Calculated properties

Crystal  Space group  System  Theory  Remark  Result
cubic SnInZn  F-43m, #216  (110) slab, 4.6-Å-thick slab  r²SCAN+rVV10  -  vacuum work function 4.24 eV
monoclinic SnPd2Te3Se3  Cm, #8  V_Se^{0} (next to 2 Pd and 1 Sn), 27 atoms/cell  DFT (PBEsol)  -  average outward breathing displacement of the defect's nearest neighbours 0.061 Å; max. displacement of host atoms 0.424 Å
monoclinic Mo4S5Se2Te  Pm, #6  two-dimensional crystal, 1L  r²SCAN+D3(BJ)  -  cleavage energy Ecl 0.44 J/m^2
tetragonal Ru2Zr3Mg  P4/mmm, #123  -  DFT (PBEsol)  -  atomic volume 18.2 Å³/atom
orthorhombic Zr3S  Cmcm, #63  P_S, on 1 of 6 sublattice sites  DFT (PBEsol)  -  D(E) averaged from about 0.4 eV below to about 0.4 eV above EF 0.761 states/eV per atom
orthorhombic Ti2ZrHfSi8  Pmm2, #25  -  DFT (PBEsol)  -  D(E) averaged from about 0.4 eV below to about 0.4 eV above EF 0.271 states/eV per atom
tetragonal Co4Mn  I4/m, #87  (100) slab, 8.2-Å-thick slab  HSE06 hybrid DFT  -  calculated Eg 0.00 eV
orthorhombic Nb3Ti3Si4  Amm2, #38  -  mBEEF  -  D(E) averaged from about 0.4 eV below to about 0.4 eV above EF 0.394 states/eV per atom
tetragonal ordered Mg0.125Zn0.875O  I-4m2, #119  -  GAM  -  power reflection coefficient at 589 nm 13.38 %; n(589 nm) 2.118; extinction coefficient at 589 nm 0.240; n(193 nm) 1.971; extinction coefficient at 193 nm 0.596
monoclinic OsK2Cs2O4  C2/m, #12  (010) slab, 12.8-Å-thick slab  AM05  -  largest local magnetic moment (spin contribution) 1.231 μ_B
cubic Cu3SbSe4  P-43m, #215  I_Se, on 1 of 16 sublattice sites  r2SCAN meta-GGA  -  a-axis lattice constant 5.701 Å; average nearest-neighbor distance at the 4-coordinate dopant site 2.780 Å; ΔV/V (per-atom volumes) 2.290 %
tetragonal Ga3AgAs2Se2  P-4m2, #115  In_Ga (next to 2 As and 2 Se), on 1 of 12 sublattice sites  PET-MAD-S 1.6+D3(BJ) (machine-learned potential)  -  substitutional energy 0.14 eV
monoclinic Co2La6N  C2/m, #12  (110) slab, 14.9-Å-thick slab  DFT (PBEsol)  -  D(E) averaged from about 0.2 eV below to about 0.2 eV above EF 1.023 states/eV per atom
tetragonal TiZr2Si2  P4/mbm, #127  -  r2SCAN meta-GGA  -  atomic volume 17.7 Å³/atom
trigonal PbLa2I2  P-3m1, #164  Y_La, on 1 of 14 sublattice sites  optB88-vdW  -  substitutional energy 0.18 eV
tetragonal InAg4Sc5  P4/mmm, #123  (110) slab, 9.6-Å-thick slab  HSEsol  -  vacuum work function 3.81 eV
β-Ti3Au  Pm-3n  Fe substituting for Ti, 1 in 24  HSE06 hybrid DFT  doubtful: the cells may be in different spin or electronic states, so their differences needn't come from the stated change  D(E) averaged from about 0.4 eV below to about 0.4 eV above EF 0.478 states/eV per atom
tetragonal Bi2Mg2NaCs  P4mm, #99  -  DFT (PBEsol)  -  bulk modulus K 17 GPa
cubic ZnCaRb2F6  Fm-3m, #225  S_F, on 1 of 24 sublattice sites  SevenNet-0 (machine-learned potential)  -  substitutional energy 5.10 eV
trigonal AgCo  P-3m1, #164  -  DFT (PBEsol)  -  total magnetic moment per atom 0.86 μ_B/atom
tetragonal Ru3W  I4/mmm, #139  (100) slab, 9.5-Å-thick slab  r2SCAN meta-GGA  -  vacuum work function 4.72 eV
tetragonal GaAlLi2Te4  I-4, #82  -  DFT (PBEsol)  -  average electronic part of the relative permittivity 6.936; polarization-averaged long-wavelength refractive index 2.634
RhMn3  -  (111)-oriented slab, slab thickness of about 8 Å  BLYP  -  D(E) averaged from about 0.2 eV below to about 0.2 eV above EF 1.362 states/eV per atom
tetragonal MoAgLiO4  I-4, #82  -  HSE06 hybrid DFT  -  a-axis lattice constant 5.166 Å; cell length c 8.492 Å; calculated density 4.026 g/cm³; mean NN distance 1.878 Å; smallest interatomic separation 1.759 Å